Simulation summary

r2SCAN+rVV10 predicts that orthorhombic GaNOZn (Pmc21, orthorhombic) has a mass density of 5.91 g/cc, a decomposition energy ΔEd (compound minus competing phases) of 68 meV atom⁻¹ and a cohesive energy per atom of 4.21 eV atom⁻¹.

DFT (r2SCAN) gives cubic elpasolite Cs2F6NaY a mass density of 4.44 g/cc, a decomposition energy ΔEd (compound minus competing phases) of -29 meV atom⁻¹ and a cohesive energy per atom of 4.79 eV atom⁻¹.

rev-vdW-DF2 gives orthorhombic Br6Ca2Hg (Pnnm, orthorhombic) a mass density of 4.44 g/cc.

DFT (r2SCAN) predicts that cubic CoReSiTi (F-43m, cubic) has a mass density of 10.45 g/cc and a cohesive energy per atom of 5.89 eV atom⁻¹.

r2SCAN+rVV10 predicts that CdGaAlTe4 (I-4) has a mass density of 5.36 g/cc, a decomposition energy ΔEd (compound minus competing phases) of 18 meV atom⁻¹ and a cohesive energy per atom of 3.07 eV atom⁻¹.

DFT (PBE) gives Sr2ScSn2 (Cmmm) a mass density of 4.61 g/cc, a decomposition energy ΔEd (compound minus competing phases) of 45 meV atom⁻¹, a cohesive energy per atom of 3.35 eV atom⁻¹ and a N(EF) of 0.36 per eV per atom.

r2SCAN+rVV10 predicts that Cs3CdBr4Cl (I4/mcm) has a mass density of 4.21 g/cc, a decomposition energy ΔEd (compound minus competing phases) of 32 meV atom⁻¹ and a cohesive energy per atom of 3.00 eV atom⁻¹.

DFT (r2SCAN) gives orthorhombic MgNi4Y4 (Immm, orthorhombic) a mass density of 5.51 g/cc, a decomposition energy ΔEd (compound minus competing phases) of -2 meV atom⁻¹, a cohesive energy per atom of 4.44 eV atom⁻¹ and a N(EF) of 0.61 per eV per atom.

r2SCAN+rVV10 gives orthorhombic GaSeZr (Pnma, orthorhombic) a mass density of 6.91 g/cc, a decomposition energy ΔEd (compound minus competing phases) of 214 meV atom⁻¹, a cohesive energy per atom of 4.82 eV atom⁻¹ and a N(EF) of 0.39 per eV per atom.

Experimentally, InPt3 (Pm-3m) has a density of 18.33 g/cm³ (yixunite). DFT (PBE) predicts that Cu3Au-type InPt3 has a mass density of 17.51 g/cc, a decomposition energy ΔEd (compound minus competing phases) of -44 meV atom⁻¹, a cohesive energy per atom of 5.09 eV atom⁻¹ and a N(EF) of 0.86 per eV per atom.

DFT (PBEsol) gives ZrIrZn (Pnma) a mass density of 11.55 g/cc and a N(EF) of 0.44 per eV per atom.

DFT (r2SCAN) gives PtPb3 (R-3) a mass density of 12.21 g/cc, a decomposition energy ΔEd (compound minus competing phases) of 69 meV atom⁻¹, a cohesive energy per atom of 3.66 eV atom⁻¹ and a N(EF) of 0.58 per eV per atom.

DFT (r2SCAN) gives monoclinic AlK2NaO3 (C2/m, monoclinic) a mass density of 2.70 g/cc, a decomposition energy ΔEd (compound minus competing phases) of 27 meV atom⁻¹ and a cohesive energy per atom of 4.32 eV atom⁻¹.

DFT (r2SCAN) gives rhombohedral BaF6Ti (R-3m, rhombohedral) a mass density of 4.34 g/cc, a decomposition energy ΔEd (compound minus competing phases) of -96 meV atom⁻¹ and a cohesive energy per atom of 5.47 eV atom⁻¹.

DFT (PBEsol) predicts that tetragonal CuGe2Ti (P4/nmm, tetragonal) has a mass density of 7.32 g/cc and a N(EF) of 0.52 per eV per atom.

DFT (r2SCAN) gives tetragonal H4RaRb2 (I-42d, tetragonal) a mass density of 4.22 g/cc, a decomposition energy ΔEd (compound minus competing phases) of 21 meV atom⁻¹ and a cohesive energy per atom of 2.11 eV atom⁻¹.

DFT (r2SCAN) predicts that tetragonal BeO2Zn (I-42d, tetragonal) has a mass density of 4.91 g/cc, a decomposition energy ΔEd (compound minus competing phases) of 43 meV atom⁻¹ and a cohesive energy per atom of 4.98 eV atom⁻¹.

r2SCAN+rVV10 predicts that CaAuSb (P63mc) has a mass density of 8.14 g/cc, a decomposition energy ΔEd (compound minus competing phases) of -112 meV atom⁻¹, a cohesive energy per atom of 3.85 eV atom⁻¹ and a N(EF) of 0.02 per eV per atom.

DFT (r2SCAN) predicts that tetragonal B4Ir4La (P42/n, tetragonal) has a mass density of 13.39 g/cc, a cohesive energy per atom of 6.99 eV atom⁻¹ and a N(EF) of 0.25 per eV per atom.

DFT (r2SCAN) predicts that rhombohedral Al2O15Re2V2 (R-3, rhombohedral) has a mass density of 3.90 g/cc, a decomposition energy ΔEd (compound minus competing phases) of -4 meV atom⁻¹ and a cohesive energy per atom of 5.89 eV atom⁻¹.

DFT (r2SCAN) predicts that monoclinic Ca3Ni6Y (Cm, monoclinic) has a mass density of 5.30 g/cc, a decomposition energy ΔEd (compound minus competing phases) of 37 meV atom⁻¹, a cohesive energy per atom of 4.00 eV atom⁻¹ and a N(EF) of 0.59 per eV per atom.

DFT (r2SCAN) predicts that MgNiSi (Pnma) has a mass density of 4.37 g/cc, a decomposition energy ΔEd (compound minus competing phases) of -34 meV atom⁻¹, a cohesive energy per atom of 4.11 eV atom⁻¹ and a N(EF) of 0.36 per eV per atom.

r2SCAN+rVV10 predicts that CsPd3Tl2 (P-3m1) has a mass density of 9.04 g/cc, a decomposition energy ΔEd (compound minus competing phases) of 73 meV atom⁻¹, a cohesive energy per atom of 3.31 eV atom⁻¹ and a N(EF) of 0.56 per eV per atom.

DFT (r2SCAN) gives monoclinic AlFO4W (C2/c, monoclinic) a mass density of 5.19 g/cc, a decomposition energy ΔEd (compound minus competing phases) of 33 meV atom⁻¹ and a cohesive energy per atom of 6.20 eV atom⁻¹.

DFT (r2SCAN) predicts that rhombohedral O2RbTl (R-3m, rhombohedral) has a mass density of 7.95 g/cc, a decomposition energy ΔEd (compound minus competing phases) of -65 meV atom⁻¹ and a cohesive energy per atom of 3.25 eV atom⁻¹.

Experimentally, AgI (phase not stated) has a cohesive energy of 109 kcal/mol (four-coordinate structure). Experimentally, AgI (β, wurtzite, P63mc) has a density of 5.67 g/cm³. r2SCAN+rVV10 predicts that hexagonal AgI (P63/mmc, hexagonal) has a mass density of 6.90 g/cc and a cohesive energy per atom of 2.56 eV atom⁻¹.

DFT (r2SCAN) gives monoclinic As4Ni3Np2 (Pm, monoclinic) a mass density of 10.03 g/cc, a decomposition energy ΔEd (compound minus competing phases) of -1 meV atom⁻¹, a cohesive energy per atom of 4.59 eV atom⁻¹ and a N(EF) of 0.55 per eV per atom.

DFT (r2SCAN) predicts that monoclinic Mg4O6Pt (C2/m, monoclinic) has a mass density of 5.64 g/cc and a cohesive energy per atom of 5.02 eV atom⁻¹.

DFT (r2SCAN) gives trigonal Au2Pt2Re (P-3m1, trigonal) a mass density of 20.14 g/cc, a decomposition energy ΔEd (compound minus competing phases) of 92 meV atom⁻¹, a cohesive energy per atom of 5.16 eV atom⁻¹ and a N(EF) of 0.98 per eV per atom.

DFT (r2SCAN) predicts that tetragonal Ir2NiRh (P4/nmm, tetragonal) has a mass density of 17.06 g/cc, a decomposition energy ΔEd (compound minus competing phases) of 23 meV atom⁻¹, a cohesive energy per atom of 6.09 eV atom⁻¹ and a N(EF) of 1.07 per eV per atom.

DFT (r2SCAN) gives tetragonal AlIr2Si (I4/mmm, tetragonal) a mass density of 13.70 g/cc, a cohesive energy per atom of 6.23 eV atom⁻¹ and a N(EF) of 0.599 per eV per atom.

DFT (r2SCAN) gives tetragonal Ga2Hf (I41/amd, tetragonal) a mass density of 10.24 g/cc, a decomposition energy ΔEd (compound minus competing phases) of -6 meV atom⁻¹, a cohesive energy per atom of 4.51 eV atom⁻¹ and a N(EF) of 0.29 per eV per atom.